Calculated properties

Formula & Case & Theory & Remark & Result \\
\hline
Si(100)-(2×1), with one F on each dimer atom & surface Si atom (bonded to 3 Si, and to Cl of the adsorbate; 1.5 Å below the adsorbate-free surface's top heavy atom) beside reacted BCl3 (split into BCl2F (with F from the slab, with no bond to the surface) and Cl (on Si)), coverage 0.85 per nm² & r2SCAN ΔSCF on r2SCAN+rVV10 geometries & its lab check passed, but had no case like this; other products may be lower & Si 2p3/2 core ionization energy (relative to the vacuum level of the surface with no adsorbate, calibrated using one experimental peak) 106.41 eV; binding energy offset of the silicon 2p3/2 photoemission peak from the substrate's own peak 0.87 eV; Si 2p3/2 core-level shift excluding final-state screening, relative to the same line of the substrate 0.61 eV; Si 2p3/2 core-level shift from the substrate line (final-state part only) 0.26 eV \\
low-cristobalite SiO2 (101) facet terminated by single silanols at 4.9/nm² & Si atom (in C4H11O3Si; bonded to 3 O, and to O of the surface) of the adsorbed product of the step O-Si(OEt)3* + H2O → O-Si(OH)(OEt)2* + EtOH (earlier: Si(OEt)4 binds at O-H and loses OEt as EtOH), coverage 0.61 per nm² & HSE06 ΔSCF on r2SCAN+rVV10 geometries & its lab check passed, but had no case like this; the product may have lower forms & Si 2p3/2 core ionization energy (relative to the vacuum level of the surface with no adsorbate, calibrated using one experimental peak) 108.49 eV; binding energy offset of the silicon 2p3/2 photoemission peak from the substrate's own peak -0.20 eV \\
pristine NiSi(010) in the Pnma setting with b as the smallest lattice parameter & Si atom (bonded to 3 C and N) of intact adsorbed SiMe3(NMe2), coverage 0.89 per nm² & r2SCAN ΔSCF on r2SCAN+rVV10 geometries & its lab check passed, but had no case like this; the thin slab distorts; the surface is metastable, as it has a lower form; the hole is probably overscreened in this small cell & E_B(Si 2p3/2) (E_F = 0, calibrated to one experimental line) 101.76 eV; binding energy offset of the silicon 2p3/2 photoemission peak from the substrate's own peak 2.20 eV; Si 2p3/2 core-level shift from the substrate line (final-state part only) 1.76 eV \\